## Ni4GeSi3 (space group Pm)
DFT-PBEsol results
avg. NN distance at the Ni site (10 neighbors): 2.485 Å

## Ge1 Ni2 Pt2 Si1 (space group Cm, #8)
DFT-PBEsol results
avg. NN distance at the Ni site (10 neighbors): 2.604 Å

## Co2Ni2GeSi3 (space group Pm)
DFT-PBEsol results
avg. NN distance at the Ni site (10 neighbors): 2.507 Å